First-principles data

LaSF (P63/mmc), neutral S vacancy, 24-atom cell, from the pure elements / SevenNet-0 (machine-learned potential) / defect formation energy 3.52 eV
YScSe2 (P-3m1), neutral Sc-on-Se antisite, 36-atom cell, from the pure elements / HSE06 (remark: doubtful: it includes the strain energy of another functional's geometry) / defect formation energy 7.46 eV
cesium tetrafluoroaurate (CsAuF4) (C2/m, No. 12), Pt substitutional on Au (site 2 of 2), 1/4 substitution / LDA / net spin moment of the cell 1 μB / largest spin moment on one atom 0.646 μB
ordered TaPbSe1.5S0.5 (Cm, No. 8) / MACE-MPA-0 (machine-learned potential) / highest zone-centre vibration of the computed cell 325.0 cm⁻¹ / energy of mixing from TaPbSe2 and TaPbS2 in the P63/mmc structure 3.837 meV/atom
RhInBi (F-43m), (110) surface, 11.4 Å film / SG4 / work function 4.17 eV
Se3S5 (P1, No. 1) / r2SCAN+D3(BJ) (remark: doubtful) / hole mass (harmonic mean over directions) 0.396 m_e
ZrCoSi (P2_1/m, No. 11), (010) face, slab thickness = 5.7 Å / SG4 / work function 4.12 eV
BaOsBiO6 (P312, No. 149), neutral interstitial Bi, 27-atom supercell / r2SCAN / density of states within about 0.4 eV of the Fermi level 0.137 states/eV per atom / spin polarisation near the Fermi level 76.82 % / net spin moment of the cell 6 μB
ZrPdGe (Pnma), (001) surface, 3.8 Å film / HSE06 / calculated band gap 0.00 eV
rock-salt indium arsenide (Fm-3m, No. 225), Pb substitutional on In, 1/16 substitution / PBEsol / lattice constant a 5.670 Å / mean distance from the doped site to its 6 nearest neighbours 2.928 Å / change in volume per atom 0.718 %
Y2NiF8 (C2/m, No. 12), (001) face, slab thickness = 8.6 Å / HSEsol / calculated band gap 6.00 eV
CaGe2O5 (P-1, No. 2), Nb substitutional on Ca, with 16.7% niobium / r2SCAN / lattice constant a 5.441 Å / lattice constant b 5.530 Å / lattice constant c 6.942 Å / change in volume per atom 1.059 %
ordered SrPd2P0.5Sb1.5 (P-4m2, No. 115), Te substitutional on P, 1/4 substitution / r2SCAN / substitution energy -0.42 eV
GaAl2N3 (I-4m2, No. 119), (100) face, slab thickness = 6.3 Å / r2SCAN / surface energy 2.32 J/m²
Ag9Cu (P4/m, No. 83), (101) face, slab thickness = 10.1 Å / HSE06 (remark: doubtful: it includes the strain energy of another functional's geometry) / surface energy 0.96 J/m²
Rh2AgGa2 (P4/mbm, No. 127), (100) face, slab thickness = 7.1 Å / PBEsol / surface energy 1.88 J/m²